DFT results

At the transition-state theory on optB88-vdW//r2SCAN+rVV10 level, the reaction O-H* + HfCl4 → O-HfCl3* + HCl at a full inhibitor layer of benzotriazole (bound by benzotriazole + OH* → C6H4N3* + H2O; 4.2 per nm²), less one molecule per cell, on amorphous HfO2 with 6.7 OH/nm² (1.19 nm² supercell, gas pressure 10 Pa) (remark: not checked against measurements; an unconfirmed saddle; one patch of a glass that a learned potential made; with estimated vibrations) shows a log10 of the net rate per site in s⁻¹, ignoring competing reactions (150 °C) of -0.8, a log10 of the net rate per site in s⁻¹, ignoring competing reactions (250 °C) of -1.0 and a log10 of the net rate per site in s⁻¹, ignoring competing reactions (350 °C) of -1.1.